{"formula": "MgPt5Sn", "sg": "No. 123", "xc": "PET-OMat-S (machine-learned potential)", "V/N [A^3/atom]": 17}